BCl3 on hydroxylated MgO(111) with a bridging-OH density of 13.1 per nm², intact molecule, surface coverage 1.09 nm^-2 | r2SCAN+rVV10 (remark: a bond of the surface opens) | length of the shortest adsorbate-to-surface B-O bond: 1.36 angstrom | shortest H-bond distance r(H···Cl), surface O-H donor: 1.90 angstrom | maximum change in B–Cl bond length upon adsorption: 0.269 angstrom